| crystal | symmetry | theory | result |
|---|---|---|---|
| ordered ScAl2.5In0.5O6 | R3 | MACE-MPA-0 (machine-learned potential) | elastic constant C44 95.66 GPa; highest zone-centre vibration of the computed cell 725.4 cm⁻¹; energy of mixing from ScIn3O6 and ScAl3O6 in the R3 structure 23.85 meV/atom; Poisson's ratio (Hill average) 0.270; longitudinal speed of sound in a polycrystal 8.511 km/s; transverse speed of sound in a polycrystal 4.780 km/s |
| Hg3Zn3STe5 | P3m1 | SevenNet-l3i5+D3(BJ) (machine-learned potential) | elastic constant C44 11.23 GPa; Poisson's ratio (Hill average) 0.372 |
| NiCuAl | P3m1 | MACE-MPA-0 (machine-learned potential) | elastic constant C44 50.81 GPa |
| CdZn5Se6 | P3m1 | SevenNet-0 (machine-learned potential) | elastic constant C44 16.66 GPa |
| HfTa4C5 (tetratantalum hafnium pentacarbide) | R-3m | MACE-MPA-0 (machine-learned potential) | elastic constant C44 244.3 GPa; Poisson's ratio (Hill average) 0.247 |
| L10 PdNi | P4/mmm | MEAM (force field) | elastic constant C44 92.09 GPa; Poisson's ratio (Hill average) 0.343; longitudinal speed of sound in a polycrystal 5.140 km/s; transverse speed of sound in a polycrystal 2.515 km/s; elastic Debye temperature 356.6 K |
| Fe4CoNi2 | R-3m | PET-OMat-S (machine-learned potential) | elastic constant C44 43.16 GPa |
| MnFe5 | P-3m1 | PET-OMat-S (machine-learned potential) | elastic constant C44 73.05 GPa; Poisson's ratio (Hill average) 0.262 |
| MgCdSSe | P3m1 | PBEsol | elastic constant C44 13.86 GPa; Poisson's ratio (Hill average) 0.364; longitudinal speed of sound in a polycrystal 4.277 km/s; transverse speed of sound in a polycrystal 1.975 km/s; elastic Debye temperature 225.6 K |
| ordered GaTe0.5Se0.5 | P-6m2 | PBE+D4 | elastic constant C44 11.30 GPa |
| BaScO2F | P4/mmm | LDA | elastic constant C44 65.14 GPa; Poisson's ratio (Hill average) 0.252; longitudinal speed of sound in a polycrystal 6.712 km/s; transverse speed of sound in a polycrystal 3.863 km/s; elastic Debye temperature 532.9 K |
| CoCuSn2 | P-3m1 | MACE-MPA-0 (machine-learned potential) | elastic constant C44 48.39 GPa; Poisson's ratio (Hill average) 0.330 |
| NaBiSSe | R3m | PET-MAD-S 1.6 (machine-learned potential) | elastic constant C44 24.90 GPa; Poisson's ratio (Hill average) 0.241; longitudinal speed of sound in a polycrystal 3.584 km/s; transverse speed of sound in a polycrystal 2.092 km/s; elastic Debye temperature 234.7 K |
| CaCO | I4mm | MACE-MPA-0 (machine-learned potential) | elastic constant C44 16.64 GPa; Poisson's ratio (Hill average) 0.346; longitudinal speed of sound in a polycrystal 7.229 km/s; transverse speed of sound in a polycrystal 3.506 km/s; elastic Debye temperature 480.8 K |
| Ga2S3 (gallium sesquisulfide) | R-3c | LDA | elastic constant C44 23.06 GPa; Poisson's ratio (Hill average) 0.350; longitudinal speed of sound in a polycrystal 5.752 km/s; transverse speed of sound in a polycrystal 2.764 km/s; elastic Debye temperature 355.5 K |
| MgTiNi2Bi2 | R3m | MACE-MPA-0 (machine-learned potential) | elastic constant C44 40.21 GPa |